DFT results

Formula  Symmetry  Method  Remark  Mixing enthalpy with respect to F-43m CdS and F-43m CdSe [meV per atom]
Cd2SeS  P-4m2  DFT-LDA  doubtful: it includes the strain energy of another functional's geometry  6.145